First-principles data

HSE06 run on YAG (yttrium aluminum garnet) (Ia-3d), substitutional Se on the O site (remark: this charge state isn't settled) finished: distance from the Se atom to its nearest neighbour, Al (charge -1) = 2.19 Å, displacement of the Se atom from the lattice site (charge -1) = 0.26 Å